- α-cristobalite SiO2(101) with 4.9 F per nm², C atom (bonded to 3 H and Al; one of 2 alike) of intact adsorbed AlMe2Cl, coverage 0.61 per nm²: r2SCAN+rVV10 bonded C–H distance 1.09 Å, bonded C–Al distance 1.94 Å, Δz above the uppermost heavy atom of the adsorbate-free surface 2.3 Å
- Ti2InC in P63/mmc, r2SCAN structure: PBEsol + Boltzmann transport with a constant mean free path (remark: not checked against measurements) transverse orbital magnetoresistance Δρ/ρ at Bλ = 100 T nm (averaged over three axes) 0.82 %, transverse orbital magnetoresistance Δρ/ρ at Bλ = 1000 T nm (averaged over three axes) 37 %, longitudinal orbital magnetoresistance Δρ/ρ at Bℓ = 100 T nm, averaged over three axes 0.085 %, longitudinal orbital magnetoresistance Δρ/ρ at Bℓ = 1000 T nm, averaged over three axes 2.2 %
- (-111)-oriented monoclinic HfO2 after surface hydroxylation (2.3 × 10¹⁴ terminal and 2.3 × 10¹⁴ bridging OH groups/cm²), Cl atom (bonded to Si; one of 3 alike) of intact adsorbed Si2Cl6, adsorbate coverage of 0.76 per nm²: r2SCAN on r2SCAN+rVV10 geometries (remark: partly dissociated, with a bond stretched by over 18%; at best metastable, as a reacted form is lower) net Bader charge of the chlorine atom in the ground state -0.73 e, Bader charge of Cl with the core hole (hole charge included) 0.02 e, Bader electron gain ΔN of the adsorbate in response to core ionization (overestimates the transferred charge) 0.15, range of initial-state Cl 2p3/2 core-level shifts among like atoms (max − min) 0.20 eV
- ZrF4 bulk phase in C2/c, etch reaction ZrF4(s) + 2 iPrOH(g) → ZrF2(OiPr)2(g) + 2 HF(g): RPBE//r2SCAN+rVV10 (remark: only r2SCAN+rVV10 has a lab check's verdict) ΔE_overall per atom removed 1.32 eV